Computed values

a-SiO$_{2}$ with 4.1 surface OH sites per nm², band of the antisymmetric Si-C stretch of CH3 bonded to Si (mixed with the skeletal bend at Si bonded to two C and two O; rock of CH3 bonded to Si; one mode per cell) at the reacting site after the step O-H* + SiMe3(OEt) → O-SiMe2(OEt)* + CH4, 1.5 nm² supercell
functional: r²SCAN+rVV10
remark: one small patch, and a learned potential made the glass; the product may have lower forms
average bond length for the stretching mode: 1.845 Å
Cartesian spring constant between the bonded atoms along the internuclear axis: 16.3 eV/Å²
contribution of the assigned motion to the band: 53 %